Task: estimate the revPBE result for a substitutional Cd impurity at the Na site in H1 Na1 O1 (space group Pbcm, #57) (substitution level 1/8) (remark: doubtful: it includes the strain energy of another functional's geometry).
Answer: energy of substitution 2.7 eV

Task: estimate the rev-vdW-DF2 result for a substitutional Ga impurity at the Ge site in Ge1 Sb2 Se4 (space group R3m, #160) (substitution level 1/4) (remark: doubtful).
Answer: energy of substitution -0.1 eV

Task: estimate the WC result for a substitutional Al impurity at the Cd site (next to 4 Br and 2 S) in Br1 Cd1 S2 Sb1 (space group C2/m, #12) (substitution level 1/6) (remark: doubtful: it includes the strain energy of another functional's geometry).
Answer: energy of substitution -0.2 eV

Q: What does PBEsol give for a substitutional P impurity at the Ge site (site 4 of 4) in Ge7 Si1 (space group Cmm2, #35) (1-in-28 doping, with -1% equibiaxial strain parallel to (110))?
A: The energy of substitution is 0.5 eV.

Task: estimate the PBE+D3(BJ) result for P substituting for Se (site 2 of 3) in Mo3ReS5Se3 (space group Pm) (1 in 6).
Answer: energy of substitution 0.0 eV

Q: What does AM05 give for Cr substituting for Mo in a sheet of WMoO4 (1 in 6) (remark: doubtful)?
A: The energy of substitution is 0.6 eV.

Task: estimate the PBE result for a substitutional Au impurity at the Zn site in Na1 Sb1 Zn1 (space group P4/nmm, #129) (substitution level 1/8) (remark: doubtful: it includes the strain energy of another functional's geometry).
Answer: energy of substitution 0.0 eV

Task: estimate the r2SCAN result for Sb substituting for Ge (site 2 of 4) in Ti9WGe6 (space group Amm2) (1 in 12) (remark: doubtful: it includes the strain energy of another functional's geometry).
Answer: energy of substitution 0.9 eV

Task: estimate the r2SCAN result for a substitutional N impurity at the O site in Cl1 Li3 O1 (space group Pm-3m, #221) (substitution level 1/8).
Answer: energy of substitution 6.3 eV

Q: What does PBE give for a substitutional Zn impurity at the Al site (site 2 of 3) in Al3 As5 In3 P1 (space group P3m1, #156) (substitution level 1/9) (remark: doubtful)?
A: The energy of substitution is 0.9 eV.

Q: What does PET-OMat-S (machine-learned potential) give for a substitutional Ni impurity at the Mn site in As1 Bi1 Ca1 Mn1 (space group I-4m2, #119) (ε_biaxial = +3%, strain plane (001) in the ordered-cell basis, doping level 1/10)?
A: The energy of substitution is -0.5 eV.

Task: estimate the SCAN result for a substitutional Ge impurity at the Al site (site 2 of 2) in D022 TiAl3 (space group I4/mmm, #139) (substitution level 1/27) (remark: doubtful: it includes the strain energy of another functional's geometry).
Answer: energy of substitution -0.2 eV

Task: estimate the r²SCAN+SOC result for a substitutional Au impurity at the Pt site in Al2 Ni1 Pt1 (space group I4/mmm, #139) (substitution level 1/8) (remark: doubtful: it includes the strain energy of another functional's geometry).
Answer: energy of substitution 1.5 eV

Q: What does PBE+D3(BJ) give for a substitutional Br impurity at the Se site (site 2 of 3) in Ga4 S1 Se3 (space group P3m1, #156) (substitution level 1/12) (remark: doubtful)?
A: The energy of substitution is 0.8 eV.

Q: What does MACE-MPA-0 (machine-learned potential) give for Cd substituting for In in Cu2GaInO4 (space group P-3m1) (1 in 4)?
A: The energy of substitution is 1.6 eV.

Q: What does PBEsol give for Sn substituting for Bi in In2GaP2Bi (space group P3m1) (1 in 4) (remark: doubtful)?
A: The energy of substitution is -0.1 eV.